According to DFT (PBEsol), monoclinic Ca3Cd2As4 [C2/m, monoclinic] (in the unit cell of Ca3Cd2P4) has a lowest optical-branch frequency at the BZ center (negative for an imaginary mode) of 67.44 cm^-1.